Calculated properties

Crystal & Space group & Case & Method & Remark & Result & expt. \\
\hline
Ni & Fm-3m & (110) surface, 11.2 Å film & MEAM (force field) & - & surface energy 2.18 J/m2 & Ni (Fm-3m): mean surface energy 1.82 J/m² \\
CoZn & P-6m2 & (11-20) surface, 7.7 Å film & DFT (PBEsol) & - & work function 4.36 eV & - \\
(001)-oriented Ni$_3$Pd$_2$ surface & Immm, No. 71 & t$_{film}$ = 6.6 Å & DFT (PBEsol) & - & density of states within about 0.2 eV of the Fermi level 1.706 states/eV per atom; spin polarisation near the Fermi level -75.08 %; largest spin moment on one atom 0.853 μB & - \\
wurtzite CdTe & P63mc & (10-10) surface, 15.9 Å film & DFT (PBEsol) & - & mean distance to the nearest neighbour 2.779 Å; distance between the film's outermost nuclei 13.79 Å; shortest distance between two atoms 2.702 Å & - \\
ZrWO5 & Cc & - & DFT-LDA & - & volume 11.8 Å³/atom & - \\
VFeO$_3$ & R3c, No. 161 & - & DFT (PBEsol) & doubtful & net moment 0.60 μB/atom & VFeO3 (phase not stated): saturation moment per atom 0.03 μB (4.2 K, at 11 kG, weak net moment, vibrating coil magnetometer) \\
(111)-oriented face-centered cubic gold surface & - & t$_{film}$ = 7.1 Å & MS2 & - & surface energy 1.07 J/m2 & Au (fcc, Fm-3m): mean surface energy 1.4 J/m² (solid surface tension) \\
C15 W$_2$Zr & - & neutral Zr-on-W antisite defect, supercell of 24 atoms & TPSS & - & density of states within about 0.4 eV of the Fermi level 0.571 states/eV per atom & - \\